First-principles data

gas-phase reaction W(C2H4)(CO)5 → W(C2H4)(CO)4 + CO; PBE0-D3(BJ); W-L bond length in the reactant (L = leaving ligand, bound through C): 2.042 angstrom; Σ(Wiberg-Mayer bond orders) to the leaving ligand: 0.81; relaxed force constant of the breaking bond: 251 N/m; atoms-in-molecules (AIM) charge on the leaving ligand in the reactant: -0.27 e; electronic bond dissociation energy without fragment relaxation: 219 kJ mol⁻¹
gas-phase reaction W(O)Et4 → W(O)Et3 + Et; PBE0-D3(BJ); W-L bond length in the reactant (L = leaving ligand, bound through C): 2.199 angstrom; Σ(Wiberg-Mayer bond orders) to the leaving ligand: 0.74; relaxed force constant of the breaking bond: 188 N/m; atoms-in-molecules (AIM) charge on the leaving ligand in the reactant: -0.37 e; electronic bond dissociation energy without fragment relaxation: 291 kJ mol⁻¹